First-principles data

Q: What does ωB97X-D3(BJ) give for the first-order saddle point on the gas-phase protolysis pathway from Ti(OH)F₃ + H₂O to Ti(OH)₂F₂ + HF (on the singlet surface)?
A: The H-F distance (forming bond) is 1.12 Å and the MBO(H···F) for the bond being formed is 0.51.

Q: What does ωB97X-D3(BJ) give for the product-complex minimum on the gas-phase potential energy surface for the protolysis RuO(OH)₂F₂ + H₂O → RuO(OH)₃F + HF (multiplicity: singlet)?
A: The H-F internuclear distance for the bond formed in going from reactants to products is 0.95 Å and the Mayer bond order of the new H–F bond made by the reaction is 0.89.

Q: What does ωB97X-D3(BJ) give for the first-order saddle point on the gas-phase protolysis pathway from WClF₅ + HCl to WCl₂F₄ + HF (on the singlet surface)?
A: The H-F distance (forming bond) is 1.23 Å and the MBO(H···F) for the bond being formed is 0.34.

Task: estimate the ωB97X-D3(BJ) result for the transition state of the gas-phase protolysis W(OH)3F3 + H2O → W(OH)4F2 + HF (singlet path).
Answer: H-F distance (forming bond) 0.99 Å and MBO(H···F) for the bond being formed 0.78

Q: What does ωB97X-D3(BJ) give for the pre-reaction complex of the gas-phase protolysis WO(CH₃O)F₃ + CH₃OH → WO(CH₃O)₂F₂ + HF (multiplicity: singlet)?
A: The H-F internuclear distance for the bond formed in going from reactants to products is 2.34 Å and the Mayer bond order of the new H–F bond made by the reaction is 0.00.

Q: What does ωB97X-D3(BJ) give for an intermediate of the gas-phase protolysis IrF5I + HI → IrF4I2 + HF (quartet, whose only reacting bonds are the old Ir-F and the new H-F)?
A: The H-F internuclear distance for the bond formed in going from reactants to products is 0.97 Å and the Mayer bond order of the new H–F bond made by the reaction is 0.81.

Task: estimate the ωB97X-D3(BJ) result for the pre-reaction complex of the gas-phase protolysis Zr(NH₂)F₃ + NH₃ → Zr(NH₂)₂F₂ + HF (multiplicity: singlet).
Answer: H-F internuclear distance for the bond formed in going from reactants to products 2.87 Å and Mayer bond order of the new H–F bond made by the reaction 0.00

Q: What does ωB97X-D3(BJ) give for the gas-phase protolysis IrF6 + PH3 → Ir(PH2)F5 + HF?
A: The r(H–F) for the bond formed in the second product is 0.93 Å and the Mayer bond order of the second product's new hydrogen–fluorine bond is 0.97.